| Formula | Space group | Functional | Remark | Maximum zone-center phonon frequency (no LO-TO splitting) [1/cm] |
|---|---|---|---|---|
| monoclinic La6Te3SeS2 | C2/m | PBEsol | without LO-TO splitting | 268 |